HISS+SOC gives Sr2ScPO6 in I4/mmm (on the lattice of Sr2ScSbO6) a computed band gap E_g of 5.70 eV.
r2SCAN+rVV10 gives PbO in I4/m (+1.2% shear strain between [100] and [001]) a wavenumber of the lowest-lying optical phonon at the Brillouin zone centre (negative if imaginary) of 21.23 1/cm.
DFT-HSE06 predicts that InB5P6 in R3 has a wavenumber of the lowest-lying optical phonon at the Brillouin zone centre (negative if imaginary) of 132.3 1/cm.
DFT-r2SCAN gives ordered Ta0.5Nb0.5As2 in Cm a wavenumber of the lowest-lying optical phonon at the Brillouin zone centre (negative if imaginary) of 132.6 1/cm.
mBJ predicts that TaAsO5 in P4/nmm has a computed band gap E_g of 5.25 eV.
DFT-PBEsol predicts that Zr2NbIr2 in Immm (remark: without LO-TO splitting) has a highest Γ-point phonon frequency of 237 1/cm.
AM05 gives TiMnIr8 in P4/m (remark: doubtful: it includes the strain energy of another functional's geometry) a formation energy of -0.27 eV/atom.
DFT-r2SCAN gives Ca3W2P6 in I4/mmm a mass density of 4.527 g/cc, an average nearest-neighbor distance ⟨d_NN⟩ of 2.472 Å, a unit-cell edge length a of 4.531 Å, a cell length c of 24.07 Å and an average first-shell bond length around the P site of 2.353 Å.